Simulation summary

When a Ga atom (bonded to 4 O; 3.33 Å from the defect) at interstitial H (charge -1; as a hydroxyl; nearest metals Ga at 2.5 Å, Zn at 2.5 Å, Ga at 2.5 Å, Ga at 2.7 Å and Ga at 2.8 Å) in amorphous Ga-Zn oxide (Ga:Zn = 2:1) is calculated with HSE06 on r2SCAN geometries (remark: such values missed their lab check; a learned potential made the glass; metals trap two of the electrons), the gallium-71 quadrupolar coupling C_Q is -7.8 MHz.
When a Ga atom (bonded to 4 O; to 5 O without the defect; 1.84 Å from the defect) at an O vacancy (charge 0; the missing O was bonded to 3 Ga; nearest metals Ga at 1.6 Å, Ga at 1.8 Å, Ga at 2.1 Å, Ga at 3.1 Å and Ga at 3.3 Å) in glassy Ga₂O₃ is calculated with HSE06 on r2SCAN geometries (remark: such values missed their lab check; a learned potential made the glass), the gallium-71 quadrupolar coupling C_Q is -4.8 MHz.
We ran r²SCAN on a Ga atom (neighbours O at 1.82, 1.82, 1.83 and 1.84 Å; nearest metal Ga at 2.81 Å; 2.44 Å from the defect) at interstitial H (charge +1; as a hydroxyl; nearest metals Ga at 2.4 Å, Zn at 2.6 Å, Ga at 2.7 Å, Ga at 2.9 Å and Zn at 3.0 Å) in amorphous multicomponent oxide with In, Ga and Zn cations in a mole ratio of 1:3:2 (remark: such values missed their lab check; a learned potential made the glass) and found that its gallium-71 quadrupolar coupling C_Q is -12.0 MHz and its η_Q is 0.35.
We ran HSE06 on r2SCAN geometries on a Ga atom (bonded to 4 O; to 5 O without the defect; 3.53 Å from the defect) at an O vacancy holding two H (charge 0; as two H on metals; the missing O was bonded to 2 Ga and 1 Zn; nearest metals Ga at 1.8 Å, Ga at 2.4 Å, Zn at 2.6 Å, Ga at 3.0 Å and Ga at 3.6 Å) in amorphous multicomponent oxide with In, Ga and Zn cations in a mole ratio of 1:4:1 (remark: such values missed their lab check; a learned potential made the glass; includes a lasting rearrangement of the glass) and found that its gallium-71 quadrupolar coupling C_Q is -27.4 MHz.